Crystal	Space group	Case	measured	Functional	Remark	Result
tetragonal ordered GaAs0.25Sb0.75	P-4m2, #115	-	GaAs0.25Sb0.75 (alloy, F-43m): band gap = 0.68 eV (polycrystal, 300 K, optical)	DFT-HSE06	-	calculated minimum direct band gap 0.696 eV
monoclinic O4 Sn1 Zr1	Pc, #7	-	-	optB88-vdW+U	-	calculated minimum direct band gap 3.228 eV
tetragonal Al2 Ga3 N6 Y1	P-4m2, #115	on the lattice of ScGa3Al2N6	-	DFT-r2SCAN	-	calculated minimum direct band gap 2.300 eV
tetragonal Cs1 Li1 S2 Zn1	I-4m2, #119	-	-	HISS+SOC	-	calculated minimum direct band gap 4.231 eV
phenacite-type Ge3N4	-	-	-	GW (G0W0@r2SCAN)	-	calculated minimum direct band gap 4.109 eV
rhombohedral Al2 Ba1 O7 Sb2	R32, #155	+1.2% uniaxial strain along [11-20]	-	TPSSh	-	calculated minimum direct band gap 4.397 eV
3R-MoS2	R3m	-1.5% uniaxial strain along [11-20]	-	B3LYP	-	calculated minimum direct band gap 2.728 eV
rhombohedral O6 Sb2 Sn1 Sr1	R3, #146	+4.5% uniaxial strain along [0001], other dimensions held	-	evGW@r2SCAN	-	calculated minimum direct band gap 5.521 eV
CdI2-type SiS2	-	at 1.5 GPa	-	HSE06+D3(BJ)	-	calculated minimum direct band gap 2.877 eV
hexagonal ordered Si0.5Sn0.5	P63mc, #186	at 2 GPa	-	PBEsol+SOC	doubtful: the gap is so narrow that the bands may be crossed or inverted	calculated minimum direct band gap 0.088 eV
Al2Ga2SbAs3	Pmm2	+1.5% biaxial strain in the (001) plane, other dimensions held	-	DFT-HSE06	-	calculated minimum direct band gap 1.213 eV; strain-induced change in total energy 5.193 meV/atom; average in-plane stress (tensile positive) 2.200 GPa
rhombohedral Ba1 Bi1 Ca1 O6 Ta1	R3, #146	-	-	DFT-HSE06	-	calculated minimum direct band gap 4.094 eV